First-principles data

## the gas-phase silylation MoH2Cp2 + SiH4 → MoH2(SiH3)Cp + CpH
r²SCAN-D4//ωB97X-D3(BJ) results
remark: not checked against measurements; the saddle lies below the separated products
activation enthalpy at 298 K (from separated reactants, triplet path): 189.1 kJ/mol

## alpha-Si3N4 in P31c, Al on Si's site, on the 6c site with 4 N neighbours at a mean 1.73 Å, with the pure elements as reservoirs
HSE06 results
remark: not checked against measurements
formation energy with Fermi level in mid gap: -0.55 eV
most stable charge with Fermi level in mid gap: -1 e
formation energy with Fermi level at valence band top (charge 0): 1.79 eV
formation energy with Fermi level at valence band top (charge -1): 2.52 eV

## As dangling bond (backed by one Al, one Ga and one In) with added Cl near the interface of Al2O3 on As-terminated In0.5Ga0.5As(001), 0.8 Å into the In0.5Ga0.5As from interface 2, the lower As-terminated (001) face of In0.5Ga0.5As against Al2O3
HISS results
remark: one site in one model; the defect moves or rebonds away from this site; the site was built around H, so may be tight; a lower structure may be missing; the passivant doesn't stay bonded at the defect; includes a wider rearrangement of the stack; not checked against measurements
binding energy (positive if bound) relative to a free Cl atom (Fermi level at mid-gap of In0.5Ga0.5As): 2.55 eV

## clean W(110) surface, NH3 adsorbed on a full inhibitor layer of aniline (bound by aniline → C6H6N* + ½ H2; 2.0 per nm²), 1.48 nm² cell
optB88-vdW//r²SCAN+rVV10 results
remark: r2SCAN+rVV10 missed its lab check on layers' densities and losses; the reference surface relaxed to a lower form
molecular adsorption energy (negative if bound): -0.70 eV